With HSE06 ΔSCF on r2SCAN+rVV10 geometries, we obtain for a surface Hf atom (bonded to 6 O, and to Cl of the adsorbate; 1.1 Å below the adsorbate-free surface's top heavy atom; one of 2 alike) beside reacted AlCl3 (split into AlCl2 (on Hf and O) and Cl (on Hf)) on (001)-oriented monoclinic HfO$_2$ after surface hydroxylation (7.6 × 10¹⁴ OH/cm² in bridging sites) (surface concentration Γ = 0.95 nm⁻²) (remark: its lab check passed, but had no case like this; other products may be lower; less sure for a transition metal in a compound) a XPS chemical shift of Hf 4f7/2 from the substrate component of -0.04 eV.